Calculated properties

Calculations on an N atom (in C6H18N3Si; bonded to 2 C and Si; accepting an H bond from O) of the adsorbed product of the step O-H* + SiH(NMe2)3 → O-Si(NMe2)3* + H2 on α-cristobalite SiO2(101) with 4.9 single silanols per nm² (coverage 0.61 per nm²) with r2SCAN ΔSCF on r2SCAN+rVV10 geometries (remark: its lab check passed, but had no case like this; the product may have lower forms) yield a core-level N 1s binding energy (from the vacuum level of the adsorbate-free surface, calibrated to one measured line) of 404.34 eV.
Calculations on a surface N atom (bonded to 3 Si, and to Hf of the adsorbate; 0.3 Å below the adsorbate-free surface's top heavy atom) beside reacted HfCl4 (split into Cl2Hf (on N and Si) and 2 × Cl (on Si)) on bare β-Si3N4(10-10) (coverage 0.76 per nm²) with HSE06 ΔSCF on r2SCAN+rVV10 geometries (remark: its lab check passed, but had no case like this; other products may be lower) yield a core-level N 1s binding energy (from the vacuum level of the adsorbate-free surface, calibrated to one measured line) of 404.65 eV and a core-level N 1s binding-energy shift (relative to the substrate's own line) of 1.07 eV.